* amorphous InGaZnO4 (cooled at 270 K/ps), Ga atom (bonded to 4 O; 3.85 Å from the defect) at interstitial H (charge +1; as a hydroxyl; nearest metals Zn at 2.3 Å, In at 2.5 Å, Zn at 2.8 Å, In at 2.9 Å and Zn at 3.1 Å): LAK on r2SCAN geometries (remark: such values missed their lab check; a learned potential made the glass) quadrupole coupling C_Q of ⁷¹Ga 12.7 MHz
* non-crystalline In–Ga–Zn oxide with [In]:[Ga]:[Zn] = 4:2:3, Ga atom (bonded to 4 O; 2.39 Å from the defect) at interstitial H (charge -1; as a hydroxyl; nearest metals Ga at 2.4 Å, Zn at 2.6 Å, Zn at 2.8 Å, In at 2.9 Å and Ga at 3.0 Å): LAK on r2SCAN geometries (remark: such values missed their lab check; a learned potential made the glass; metals trap two of the electrons, and in HSE06 such forms are almost never as stable as charge +1) quadrupole coupling C_Q of ⁷¹Ga 15.5 MHz
* amorphous In-Ga-Zn oxide (In:Ga:Zn = 2:2:1), Ga atom (bonded to 4 O at 1.79 to 1.87 Å), defect-free, quenched sample 4: HSE06 on r2SCAN geometries (remark: such values missed their lab check; a learned potential made the glass; the sign means little, as η is near 1) quadrupole coupling C_Q of ⁷¹Ga -17.7 MHz
* non-crystalline In–Ga–Zn oxide with [In]:[Ga]:[Zn] = 1:3:2, Ga atom (bonded to 4 O at 1.82 to 1.89 Å) (the higher in coupling of 2 such), defect-free, quenched sample 2: r²SCAN (remark: such values missed their lab check; a learned potential made the glass) quadrupole coupling C_Q of ⁷¹Ga 12.4 MHz, field-gradient asymmetry η 0.22
* a-In-Ga-O (cation ratio In:Ga = 1:5), Ga atom (bonded to 5 O; 3.08 Å from the defect) at interstitial H (charge -1; as a hydroxyl; nearest metals Ga at 2.6 Å, Ga at 2.6 Å, In at 2.8 Å, Ga at 3.1 Å and Ga at 3.1 Å): r²SCAN (remark: such values missed their lab check; a learned potential made the glass; metals trap two of the electrons, and in HSE06 such forms are almost never as stable as charge +1) quadrupole coupling C_Q of ⁷¹Ga 17.3 MHz, field-gradient asymmetry η 0.38
* a-Ga-Zn-O (cation ratio Ga:Zn = 1:1), Ga atom (bonded to 4 O; 3.76 Å from the defect) at interstitial H (charge -1; as H on metal; nearest metals Zn at 1.7 Å, Zn at 1.9 Å, Ga at 2.4 Å, Ga at 3.2 Å and Zn at 3.3 Å): r²SCAN (remark: such values missed their lab check; a learned potential made the glass; usually not the lowest form at this charge; the sign means little, as η is near 1) quadrupole coupling C_Q of ⁷¹Ga 13.5 MHz, field-gradient asymmetry η 0.92
* amorphous In-Ga-Zn oxide (In:Ga:Zn = 2:1:1), Ga atom (bonded to 4 O; 3.54 Å from the defect) at interstitial H (charge +1; as a hydroxyl; nearest metals In at 2.4 Å, In at 2.5 Å, Ga at 2.6 Å, In at 2.8 Å and In at 3.0 Å): r²SCAN (remark: such values missed their lab check; a learned potential made the glass) quadrupole coupling C_Q of ⁷¹Ga 16.4 MHz, field-gradient asymmetry η 0.40
* amorphous In-Ga-Zn oxide (In:Ga:Zn = 1:4:1), Ga atom (bonded to 4 O at 1.80 to 1.88 Å), defect-free, quenched sample 1: LAK on r2SCAN geometries (remark: such values missed their lab check; a learned potential made the glass) quadrupole coupling C_Q of ⁷¹Ga -17.6 MHz
* amorphous Ga2O3, Ga atom (bonded to 4 O; 3.96 Å from the defect) at an O vacancy (charge 0; the missing O was bonded to 3 Ga; nearest metals Ga at 1.3 Å, Ga at 1.7 Å, Ga at 2.4 Å, Ga at 3.3 Å and Ga at 3.7 Å): HSE06 on r2SCAN geometries (remark: such values missed their lab check; a learned potential made the glass) quadrupole coupling C_Q of ⁷¹Ga 23.5 MHz
* non-crystalline In–Ga–Zn oxide with [In]:[Ga]:[Zn] = 3:1:1, Ga atom (bonded to 4 O; 3.87 Å from the defect) at interstitial H (charge -1; as H on metal; nearest metals In at 1.8 Å, In at 2.2 Å, Ga at 2.9 Å, In at 3.0 Å and Zn at 3.7 Å): HSE06 on r2SCAN geometries (remark: such values missed their lab check; a learned potential made the glass; usually not the lowest form at this charge; includes a lasting rearrangement of the glass) quadrupole coupling C_Q of ⁷¹Ga -19.0 MHz
* amorphous In-Ga-Zn oxide (In:Ga:Zn = 4:1:1), Ga atom (bonded to 5 O; 3.96 Å from the defect) at an O vacancy (charge +2; the missing O was bonded to 2 In and 2 Ga; nearest metals Ga at 2.2 Å, In at 2.3 Å, In at 2.5 Å, Ga at 2.8 Å and Zn at 3.3 Å): r²SCAN (remark: such values missed their lab check; a learned potential made the glass; includes a lasting rearrangement of the glass) quadrupole coupling C_Q of ⁷¹Ga -17.1 MHz, field-gradient asymmetry η 0.58
* a-Ga-Zn-O (cation ratio Ga:Zn = 1:2), Ga atom (neighbours O at 1.89, 1.96, 1.98 and 2.08 Å; H at 1.63 Å; nearest metal Ga at 2.96 Å; 1.63 Å from the defect) at an O vacancy holding one H (charge -1; as H on metal; the missing O was bonded to 1 Ga and 3 Zn; nearest metals Zn at 1.5 Å, Zn at 1.6 Å, Zn at 1.8 Å, Zn at 2.0 Å and Zn at 3.3 Å): LAK on r2SCAN geometries (remark: such values missed their lab check; a learned potential made the glass; metals trap two of the electrons, and in HSE06 such forms are almost never as stable as charge +1) quadrupole coupling C_Q of ⁷¹Ga -26.0 MHz, field-gradient asymmetry η 0.61
* a-Ga-Zn-O (cation ratio Ga:Zn = 5:1), Ga atom (bonded to 4 O; 3.30 Å from the defect) at an O vacancy holding one H (charge +1; as H on metal; the missing O was bonded to 2 Ga and 1 Zn; nearest metals Ga at 1.9 Å, Ga at 2.0 Å, Ga at 3.2 Å, Ga at 3.3 Å and Zn at 3.5 Å): HSE06 on r2SCAN geometries (remark: such values missed their lab check; a learned potential made the glass) quadrupole coupling C_Q of ⁷¹Ga -17.4 MHz
* a-Ga-Zn-O (cation ratio Ga:Zn = 2:1), Ga atom (bonded to 5 O at 1.87 to 2.18 Å), defect-free, quenched sample 2: LAK on r2SCAN geometries (remark: such values missed their lab check; a learned potential made the glass; the sign means little, as η is near 1) quadrupole coupling C_Q of ⁷¹Ga 13.8 MHz
* a-In-Ga-O (cation ratio In:Ga = 1:1), Ga atom (bonded to 6 O; 2.48 Å from the defect) at interstitial H (charge -1; as a hydroxyl; nearest metals In at 2.4 Å, Ga at 2.5 Å, In at 2.5 Å, In at 2.7 Å and Ga at 3.0 Å): LAK on r2SCAN geometries (remark: such values missed their lab check; a learned potential made the glass; metals trap two of the electrons, and in HSE06 such forms are almost never as stable as charge +1; includes a lasting rearrangement of the glass) quadrupole coupling C_Q of ⁷¹Ga 6.4 MHz
* a-In-Ga-O (cation ratio In:Ga = 1:2), Ga atom (bonded to 5 O; to 4 O without the defect; 2.64 Å from the defect) at interstitial H (charge -1; as a hydroxyl; nearest metals Ga at 2.5 Å, In at 2.6 Å, Ga at 2.6 Å, In at 2.8 Å and Ga at 2.9 Å): r²SCAN (remark: such values missed their lab check; a learned potential made the glass; metals trap two of the electrons, and in HSE06 such forms are almost never as stable as charge +1; includes a lasting rearrangement of the glass; the sign means little, as η is near 1) quadrupole coupling C_Q of ⁷¹Ga -25.6 MHz, field-gradient asymmetry η 0.91